| Compound | Symmetry | Case | Functional | Remark | Result |
|---|---|---|---|---|---|
| Cd1 Na2 Se4 Si1 | I-42m | - | r²SCAN+D3(BJ) | - | calculated smallest direct gap 2.474 eV |
| Al1 Ga2 In2 P5 | R3m | - | HSE12 | - | calculated smallest direct gap 2.044 eV |
| Ag2 Cu1 S4 Sb1 | I-4 | on the lattice of Ag2CuAsS4 | rSCAN | - | calculated smallest direct gap 0.244 eV |
| Ag1 Rb1 Te1 | P4/nmm | - | HSE06 | - | calculated smallest direct gap 1.588 eV |
| cubic CaSnO3 | - | - | HSE06 | - | calculated smallest direct gap 4.567 eV |
| Bi1 Na2 Te4 Y1 | P2/m | - | GW (G0W0 from r²SCAN) | - | calculated smallest direct gap 2.334 eV |
| Al2 Ga1 P3 | C2221 | - | CAM-B3LYP | - | calculated smallest direct gap 5.033 eV |
| C1 Ge3 Si6 Sn2 | C2 | +1.6% biaxial strain in the (001) plane, other dimensions held | SCAN | doubtful: the gap is so narrow that the bands may be crossed or inverted | calculated smallest direct gap 0.061 eV |
| Ba1 La2 O6 Sn1 | R3 | - | HSE06 | - | calculated smallest direct gap 5.053 eV |
| Ba2SH2 | P-3m1 | at 8 GPa | HISS | - | calculated smallest direct gap 3.395 eV |
| F1 H2 Mg1 Rb1 | P4/mmm | +1.5% uniaxial strain along [110] | DD-RSH-CAM | - | calculated smallest direct gap 6.766 eV |
| Na2MgSiTe4 | I-42m | - | HSE06 | - | calculated smallest direct gap 1.503 eV; reciprocal of the direction-averaged inverse hole effective mass 0.631 m0 |
| Ca1 Mg2 O8 Sb2 | P-3 | - | DD-RSH-CAM | - | calculated smallest direct gap 6.612 eV |
| Ca1 Mg1 Se2 | R-3m | - | GLLB-SC | - | calculated smallest direct gap 4.820 eV |
| I6 In2 Rb1 Sc1 | R3 | on the lattice of RbYIn2I6 | HSE06 | - | calculated smallest direct gap 2.819 eV |
| C1 Ga3 Ge1 N3 | Pm | on the lattice of Ga3SiCN3 | DD-r²SCANH | - | calculated smallest direct gap 3.993 eV |